Computed values

Within r2SCAN+U, LiMgNiFeO4 (No. 119) is found to have a ΔHf of -2.0 eV/atom.